DFT results

Formula; Symmetry; Case; Method; Remark; Energy relative to the ferromagnetic start [meV per Mn atom]
Na6MnTe4; P63mc; spin polarisation off; PBEsol; -; 2517
Mn3PtTe4; C2/m; no spin; PBEsol; doubtful; 357.7
CaMn2Pb2; I4/mmm; AFM stacking of FM (100) layers; r2SCAN+rVV10; doubtful: it includes the strain energy of another functional's geometry; -56.39
NiAs-type MnSb; P63/mmc; no spin; PBEsol; doubtful: it includes the strain energy of another functional's geometry; 311.1
BaMnZn2; P4/mmm; spin polarisation off; WC; doubtful: it includes the strain energy of another functional's geometry; 858.7
Sr2MnO3Cl; P4/nmm; spin polarisation off; rSCAN; doubtful: it includes the strain energy of another functional's geometry; 2182
NbMn2Al; Fm-3m; AFM stacking of FM (110) layers; WC; doubtful: it includes the strain energy of another functional's geometry; 57.89
Na5MnO5; C2/c; no spin; PBE+U; -; 1657
ZrAl3-type MnPd3; -; AFM stacking of FM (100) layers; PW91; doubtful: it includes the strain energy of another functional's geometry; -62.73
MnSeO4; Cmcm; no spin; r2SCAN; -; 1621
KLaMn2O6; P4/mmm; no spin; r2SCAN; doubtful: it includes the strain energy of another functional's geometry; 1576
A-site-ordered BaLaMn2O6; -; spin polarisation off; LDA; doubtful: it includes the strain energy of another functional's geometry; 679.6
half-Heusler MnPdSb; -; AFM stacking of FM (111) layers; AM05; doubtful: it includes the strain energy of another functional's geometry; 170.2
ScMnSi; P-62m; spin polarisation off; PBEsol; -; 241.0
MnWO4; P2/c; no spin; r2SCAN; doubtful: it includes the strain energy of another functional's geometry; 2752
Mn2GaAl; Pmmm; AFM stacking of FM (001) layers; r2SCAN; doubtful: it includes the strain energy of another functional's geometry; 185.2
Ba2Mn2OSe2F2; I4/mmm; spin polarisation off; r2SCAN; doubtful: it includes the strain energy of another functional's geometry; 2539
MnSb2Se4; C2/m; spin polarisation off; LDA; doubtful: it includes the strain energy of another functional's geometry; 792.3
MnSbO3; C2/c; no spin; r2SCAN; doubtful: it includes the strain energy of another functional's geometry; 2224
MnSnTa2O8; C2/m; no spin; PBEsol; -; 1641
MnCdTe2; R3m; spins alternating (0001) planes; PBE; doubtful: it includes the strain energy of another functional's geometry; -7.79
CdMnSSe; P3m1; AFM stacking of FM (0001) layers; vdW-DF-C09; doubtful: it includes the strain energy of another functional's geometry; -17.34
LaMn2Ge2; I4/mmm; no spin; r2SCAN; doubtful: it includes the strain energy of another functional's geometry; 855.0
Mn2SeSO8; Amm2; AFM stacking of FM (100) layers; rSCAN; doubtful: it includes the strain energy of another functional's geometry; -18.70